DFT results

Crystal  Space group  System  Functional  Remark  Result
lutetium trifluoride  Pm3̄m, no. 221  neutral F self-interstitial, 32-atom cell, Lu-rich  r2SCAN+D3(BJ)  doubtful: it includes the strain energy of another functional's geometry  defect formation energy 6.05 eV
Ti₃Nb₃Si₄  Amm2, no. 38  neutral Si vacancy defect (site 3 of 3), 30-atom cell  hybrid DFT (HSE06)  -  electronic DOS in a window of about ±0.4 eV centered on the Fermi energy 0.371 states/eV per atom
Cs₂SeF₂Cl₄  I4/mmm, no. 139  Sb-for-Se substitution, 1 in 4  DFT (r2SCAN)  -  unit-cell parameter a 7.152 Å; c lattice constant 10.32 Å; ⟨dNN⟩ (dopant site, 2-fold coordination) 2.030 Å; relative change in volume per atom 0.893 %
RuPt₅Pd₄  P4/mmm, no. 123  (110) slab, 7.7 Å film  hybrid DFT (HSE06)  doubtful  electronic DOS in a window of about ±0.2 eV centered on the Fermi energy 0.922 states/eV per atom
Sr₂PdGa₃  P6̄m2, no. 187  -  PET-MAD-S 1.6 (machine-learned potential)  -  lowest optical-branch frequency at the BZ center (negative for an imaginary mode) 60.78 cm⁻¹
Ca₂Mg₄Zn  R3̄m, no. 166  (0001) slab, 14.8 Å film  DFT (r2SCAN)  -  WF 3.82 eV
La3Bi7  -  (010) film, about 13 Å thick  DFT (r2SCAN)  -  WF 3.61 eV
FeCo4Al3  P4/mmm  neutral Fe vacancy, 32-atom cell  DFT (LDA)  -  electronic DOS in a window of about ±0.4 eV centered on the Fermi energy 0.629 states/eV per atom; spin polarization ratio near the Fermi energy -4.90 %; net spin magnetisation per cell 14.02 Bohr magnetons; largest single-site spin moment (m_max) 2.692 Bohr magnetons
Hf2Co12Si7  P-6  -  DFT (r2SCAN)  -  unit-cell parameter a 8.955 Å; c lattice constant 3.540 Å
15R-silicon carbide  -  Mo-for-Si substitution (site 5 of 5), 2.86% Mo  DFT (r2SCAN)  -  unit-cell parameter a 3.089 Å; c lattice constant 37.90 Å; ⟨dNN⟩ (dopant site, 4-fold coordination) 2.037 Å; relative change in volume per atom 1.046 %
Cu₂HfSe₃  C2/m, no. 12  (110) slab, 3.7 Å film  DFT-PBEsol  -  surface energy γ 0.46 J m-2
zinc peroxide  Pa3̄, no. 205  (001) slab, 9.8 Å film  hybrid DFT (HSE06)  -  conduction band minimum below the vacuum level 2.21 eV
Sb₃AsS₆  Pmc2₁, no. 26  2D slab, 2 layers  rev-vdW-DF2  doubtful  conduction band minimum below the vacuum level 5.04 eV
InAlBP₃  Pmn2₁, no. 31  -  PET-OMat-S (machine-learned potential)  -  lowest optical-branch frequency at the BZ center (negative for an imaginary mode) 63.16 cm⁻¹
TiSnS₂Se₂  Imm2, no. 44  (110) slab, 10.2 Å film  hybrid DFT (HSE06)  doubtful: this k-mesh is coarse for a metal  conduction band minimum below the vacuum level 5.19 eV
Nb4Mo3Fe  Pmmm  -  DFT (r2SCAN)  -  magnetization M 0.14 μB per atom
Zr6AlC4  P21/m  Cd substituting for Al, 1 in 4  hybrid DFT (HSE06)  -  electronic DOS in a window of about ±0.4 eV centered on the Fermi energy 0.289 states/eV per atom
HfPdSb  P-62m  -  DFT (r2SCAN)  -  atomic volume 19.4 Å³ per atom
TlNiO3  Pnma  (001) surface, 7.8 Å film  HISS  -  largest single-site spin moment (m_max) 1.069 Bohr magnetons
La₂YScO₆  Pm, no. 6  Sr-for-La substitution (site 2 of 2), 1 in 8  hybrid DFT (HSE06)  -  calculated largest eigenvalue gap in the neighborhood of the Fermi level 4.972 eV; calculated ε(lowest unoccupied) − ε(highest occupied) 0.000 eV; net spin magnetisation per cell 1 Bohr magnetons; largest single-site spin moment (m_max) 0.179 Bohr magnetons
CaRuIrSi₂  I4̄m2, no. 119  (100) slab, 4.1 Å film  DFT (r2SCAN)  -  WF 4.24 eV
TaNbC₂  P4/nmm, no. 129  neutral Nb antisite on the Ta site, 32-atom cell  DFT (r2SCAN)  -  average displacement of first-nearest-neighbor atoms away from the defect site 0.015 Å; largest displacement of a host atom 0.017 Å
MgGa₂SiN₄  I4̄2m, no. 121  (100) slab, 6.8 Å film  hybrid DFT (HSE06)  doubtful: it includes the strain energy of another functional's geometry  surface energy γ 3.50 J m-2
V2MoAl  Ama2  -  hybrid DFT (HSE06)  doubtful: it includes the strain energy of another functional's geometry  formation enthalpy -0.24 eV atom⁻¹